Task: estimate the GGA-PBEsol result for SnGeSi4(010) surface in No. 44 (H-capped slab of thickness 4.0 Å).
Answer: electron affinity 3.27 eV

Q: What does PBE0 give for a two-dimensional crystal of CdMgCl4 in No. 12 (layer count 5)?
A: The electron affinity is 3.08 eV.

Task: estimate the GGA-PBEsol result for Si5C(100) surface in No. 119 (H-capped slab of thickness 7.1 Å).
Answer: electron affinity 3.99 eV

Task: estimate the DFT-LDA result for a two-dimensional crystal of claudetite I (As2O3) (layer count 2).
Answer: electron affinity 2.44 eV